Computed values

When a Cl atom (in Cl4Ta; bonded to Ta, and to Zr of the surface; accepting an H bond from O; Cl-Ta 2.63 Å, Cl-surface Zr 2.75 Å) of the adsorbed product of the step O-H* + TaCl5 → O-TaCl4* + HCl on hydroxylated monoclinic ZrO2(-111), with 4.5 bridging OH per nm² (coverage 0.75 per nm²) is calculated with PBEsol ΔSCF on r2SCAN+rVV10 geometries (remark: not checked against measurements; the product may have lower forms), the core-level Cl 2p3/2 binding-energy shift (relative to Cl bonded to Ta in gaseous TaCl5, a mean over 5 such atoms) is -2.82 eV.